We ran PBE on Nb substituting for W in HfTiW4 [F-43m] (25% Nb) and found that its density of states within about 0.4 eV of the Fermi level is 0.661 states/eV per atom.

When the (11-20) facet of trigonal In3P2As [P3m1, trigonal] (6.3 Å film) is calculated with PBEsol, the ionization potential is 5.11 eV.